Compound  Space group  Case  Functional  Remark  Result
PdPt3In4  No. 229  -  HSE06  -  electronic DOS in a window of about ±0.4 eV centered on the Fermi energy 0.286 states/eV per atom; max. Γ phonon freq. (computed cell) 165.2 1/cm; enthalpy of mixing ΔH_mix from the Pm-3m end members PdIn and PtIn -6.976 meV per atom
Al3PAs2  No. 186  As-site Ge (site 1 of 2), site fraction 1/16  PET-OMat-S (machine-learned potential)  -  energy of substitution 1.66 eV
AgCrTiS4  No. 10  Ag-site Cd (site 1 of 2), site fraction 1/4  mBEEF  doubtful: it includes the strain energy of another functional's geometry  energy of substitution -0.43 eV
Ba4SiCl4  No. 12  -  GGA-PBEsol  -  Debye temperature derived from elastic moduli 149.6 K